Calculated properties

crystal; symmetry; method; volume per atom [Å³ per atom]
Ta2CrMn2Fe; C2/m; PET-OMat-S (machine-learned potential); 13